Calculations on the elementary step Ir(CH₂CCH₂)(CO)₃* → Ir(CO)₃* + CH₂CCH₂* over Ir(111) in the presence of 6.2 preadsorbed CH₃C species per nm² (1.61 nm² cell) with RPBE//rev-vdW-DF2 (remark: this method puts whole depositions too far uphill; an adsorbed state may be short-lived) yield a reaction energy (each species adsorbed separately) of -0.79 eV.